compound	symmetry	case	theory	electron effective mass [m_0]
In3GaP4	Amm2	(001) biaxial strain, ε = -0.75%	GLLB-SC	0.10